{"compound": "4H-silicon carbide", "system": "B interstitial (Bᵢ), 4H polytype, +1 charge state, defect concentration 1×10²⁰ cm⁻³, free-carrier scattering neglected", "method": "PBEsol (partly with r2SCAN force constants) + T-matrix and Boltzmann transport", "remark": "the same calculation in r2SCAN missed its lab check on dopants that give free carriers; the defect's scattering is probably a little low; from a small supercell, whose images affect the defect strongly", "mean phonon-defect scattering rate (2 THz) [ns⁻¹]": 0.074, "mean phonon-defect scattering rate (3 THz) [ns⁻¹]": 0.47, "mean phonon-defect scattering rate (4 THz) [ns⁻¹]": 2.1, "mean phonon-defect scattering rate (6 THz) [ns⁻¹]": 54, "mean phonon-defect scattering rate (8 THz) [ns⁻¹]": 100, "mean phonon-defect scattering rate (12 THz) [ns⁻¹]": 100}